DFT results

amorphous-phase InGaZnO4, In atom (neighbours O at 2.09, 2.17, 2.25, 2.26 and 2.50 Å; nearest metal Zn at 3.22 Å; 2.15 Å from the defect) with the most spin in its sphere at an O vacancy holding one H (charge 0; as H on metal; the missing O was bonded to 2 In, 1 Ga and 1 Zn; nearest metals In at 1.9 Å, In at 2.1 Å, Zn at 2.2 Å, Ga at 3.3 Å and Ga at 3.4 Å) | LAK on r2SCAN geometries (remark: a learned potential made the glass; it may ionize in a larger cell; this form is never the stable one in HSE06) | s-channel spin population in the atom's projector augmented-wave sphere: 0.125 electrons | spin-up minus spin-down p occupancy of the atom's PAW sphere: 0.083 electrons | d contribution to the atomic spin moment inside the PAW sphere: 0.002 electrons